Calculated properties

Task: estimate the r2SCAN result for a sheet of ScGe2SbSe5 in P3m1 (1 layer) (remark: doubtful: it includes the strain energy of another functional's geometry).
Answer: E$_{form}$ -0.7 eV per atom

Task: estimate the HSE06 result for a nanosheet of gallium(II) selenide (GaSe) (under +2% of biaxial strain in its plane).
Answer: EA 3.6 eV

Q: What does PBEsol give for InGaNAs in R3m (remark: doubtful)?
A: The average DOS within approximately ±0.4 eV of the Fermi level is 0.094 states/eV per atom.

Q: What does HSEsol give for a (11$\bar{2}$0)-oriented surface of pilsenite (Bi$_4$Te$_3$) in R$\bar{3}$m (11.1 Å film)?
A: The calculated E$_{gap}$ is 0.0 eV.

Task: estimate the PBEsol+U result for the (0001) surface of Li2MnO2 in P-3m1 (15.7 Å film).
Answer: magnetization M 1.0 μB/atom

Q: What does PBE give for the neutral point defect Si$_\text{Ir}$ in TiIrSi in Pnma (24-atom cell, from the pure elements) (remark: doubtful: it includes the strain energy of another functional's geometry)?
A: The E$_{form}$ is 1.7 eV.

Q: What does optB88-vdW give for the neutral point defect V$_\text{S}$ (site 3 of 5) in a sheet of ordered Sc$_2$Se$_{0.5}$S$_{2.5}$ (30-atom cell, from the pure elements) (remark: doubtful: it includes the strain energy of another functional's geometry)?
A: The E$_{form}$ is 2.9 eV.

Q: What does LDA give for a nanosheet of zirconium molybdate (ZrMo$_2$O$_8$) in P$\bar{3}$m1 (2 layers)?
A: The ionization potential is 9.1 eV.

Q: What does PBEsol give for a film, in (111) orientation, of elemental silver (Ag) (about 9 Å thick, with Pd for the outermost Ag)?
A: The E$_{vac}$ − E$_F$ is 5.3 eV.

Task: estimate the PBE+D3(BJ) result for a nanosheet of VPBr in P6$_3$mc (2 layers).
Answer: energy of cleavage 0.7 J/m²

Q: What does LDA give for a neutral Ge interstitial in GaSiGe2 in P1 (32-atom cell)?
A: The average DOS within approximately ±0.4 eV of the Fermi level is 0.366 states/eV per atom.

Task: estimate the r2SCAN result for MnFe$_6$ in C2/m.
Answer: magnetization M 2.7 μB/atom

Q: What does r2SCAN give for a NbMo$_2$(010) slab in Fmmm (11.3 Å film)?
A: The average DOS within approximately ±0.2 eV of the Fermi level is 0.668 states/eV per atom.

Task: estimate the PBEsol result for a film, in (11$\bar{2}$0) orientation, of ordered Ga$_{0.5}$Al$_{0.5}$N (about 8 Å thick, with Sc for the outermost Ga).
Answer: EA 2.1 eV

Experimentally, CoFe (Pm-3m) has an ordered moment of 3.05 μB (ordered CsCl type, for Fe, approximate).
Q: What does PBEsol give for B2 CoFe?
A: The maximum local spin moment is 2.762 Bohr magnetons.

Q: What does LDA give for a CoNi$_3$Si$_2$(010) slab in P2$_1$/m (5.5 Å film)?
A: The average DOS within approximately ±0.2 eV of the Fermi level is 0.744 states/eV per atom.